We ran r²SCAN+rVV10 on InNaCs<sub>2</sub>I<sub>4</sub> (space group No. 10) and found that its energy above hull (E<sub>hull</sub>) is 67 meV per atom, its E<sub>coh</sub> is 2.73 eV per atom, its volumetric mass density is 4.11 g/cm3 and its spin-orbit-corrected formation energy per atom is -1.318 eV per atom.

When Pt<sub>3</sub>Fe<sub>2</sub>Ti (space group No. 47) is calculated with r2SCAN, the Ti 3d electron count per atom (filled states) is 2.8, the occupied Ti 3d band center relative to the Fermi level is -2.52 eV, the Fe 3d electron count per atom (filled states) is 6.6, the occupied Fe 3d band center relative to the Fermi level is -3.23 eV, the Pt 5d electron count per atom (filled states) is 9.0 and the occupied Pt 5d band center relative to the Fermi level is -4.03 eV.

When Ba4MnGa2S6F4 (space group Cmce) is calculated with r2SCAN, the slope of E<sub>g</sub> versus pressure is -31.8 meV/GPa, the calculated dE_g/d ln V is 1.67 eV, the calculated volume deformation potential of the minimum direct band gap is 1.63 eV, the logarithmic derivative of the magnetic moment with respect to volume is 0.02 and the B is 52.7 GPa.

When Gd2RhAl3 (space group P63/mmc) is calculated with r2SCAN, the DOS(E<sub>F</sub>) is 0.37 per eV per atom.